Computed values

Formula; Space group; Case; Method; Mean atomic volume [Å^3/atom]
Cu₅PdP; P4/mmm; -; PET-OMat-S (machine-learned potential); 13.2
AgLi₂AsI₆; R3̄; at 6 gigapascals; HSE06 hybrid DFT; 26.6
Mo2Re2S7Se; P3m1; at 2 GPa; rev-vdW-DF2; 17.3
Ga5NAs3Bi; R3m; -; PET-OMat-S (machine-learned potential); 23.0